DFT results

formula & symmetry & system & theory & remark & result \\
\hline
Br2-induced oxidation in water of the In–As linkage in an In(OH)2(H2O)–AsH2 cluster representing InAs & - & 3 further explicit waters, etchant at 1 mol/L, multistep oxidation & ωB97M-V/SMD//B3LYP-D4 & this method missed its lab check; another path, with a much lower barrier, may be taken instead; rough, as its top isn't a saddle; the metal has fewer neighbors than in many solids, so may react far more easily than its film; the metal may hold too few waters; ωB97M-V's barriers on metals are below measured ones & ΔE‡_elec(gas) contribution to ΔG‡ (25 °C) -152.8 kJ/mol; continuum solvation component of the Gibbs free energy barrier at 25 °C 86.5 kJ/mol; contribution of the zero-point energy change to the free energy of activation at 25 °C 14.8 kJ/mol; thermal enthalpy term ΔH‡_therm of the Gibbs energy of activation at 25 °C -5.6 kJ/mol; entropy correction (-TΔS) to the Gibbs activation energy at 25 °C 69.5 kJ/mol \\
tetragonal Os2Al3 & I4/mmm & chemical (antisite) disorder, long-range order parameter 0.00, where 1 is ordered and 0 random, begun with parallel moments & PBEsol & the lattice partly rebuilt itself on relaxing; a cell changed shape, which a film might not allow & typical Os–Os NN distance 2.71 angstrom; typical nearest-neighbor distance from Os to Al 2.51 angstrom; typical Al–Al NN distance 2.61 angstrom \\
cubic magnesium oxide (MgO) & Fm-3m & recoil event initiated on the magnesium sublattice, bonded to 6 O, 184-atom cell at 0 K, kicked along [-1 -0.15 0.14], 12° from pointing at a bonded neighbour, on a line that passes 0.4 Å from the O atom 2.0 Å ahead, one trajectory after a recoil of 81 eV & r²SCAN molecular dynamics & - & PKA displacement at t = 386.69 fs 4.62 angstrom; PKA displacement at t = 577.93 fs 4.51 angstrom \\
AlN(0001) with three NH2 and one NH3 per four surface Al atoms & - & reaction N-H* + Hf(MeCp)2Me(OMe) → N-Hf(MeCp)2(OMe)* + CH4 (Hf(MeCp)2Me(OMe) = methoxo(methyl)bis(methylcyclopentadienyl)hafnium), 1.00 nm² cell & HSE06-D3(BJ)//r²SCAN+rVV10 & r2SCAN+rVV10 missed its lab check on barriers; an approximate top, which may be no true saddle; the polar slab has an unscreened field; the saddle may be that of another motion & activation barrier relative to the adsorbed state 2.29 eV; apparent barrier (transition state vs. separated reactants) 1.38 eV \\